| crystal | space group | method | Debye temperature from elastic constants [K] |
|---|---|---|---|
| Pd₃Pt₃W₂ | C222, no. 21 | HSE06 | 348.8 |